Calculated properties

| compound | symmetry | theory | lowest ω_opt(Γ) (< 0 if imaginary) [1/cm] |
|---|---|---|---|
| Mn3Fe2 | P4/mmm | PBEsol | 102.4 |
| Nb4B2SnS | P-6m2 | PET-OMat-S (machine-learned potential) | 94.84 |